Computed values

When a surface Ru atom (bonded to 9 Ru, and to C of the adsorbate; level with the adsorbate-free surface's top heavy atom; one of 3 alike) beside reacted AlMe2(OiPr) (split into C4H10AlO (on Ru) and CH3 (on Ru)) on adsorbate-free Ru(0001) (adsorbate coverage of 0.99 per nm²) is calculated with r2SCAN ΔSCF on r2SCAN+rVV10 geometries (remark: its lab check passed, but had no case like this; other products may be lower), the Fermi-referenced Ru 3d5/2 XPS binding energy calibrated to a single measured peak is 279.78 eV, the Ru 3d5/2 binding energy shift relative to the substrate peak is -0.22 eV, the initial-state component of the Ru 3d5/2 binding energy shift with respect to the substrate line is -0.17 eV and the final-state contribution to the Ru 3d5/2 core-level shift relative to the substrate peak is -0.05 eV.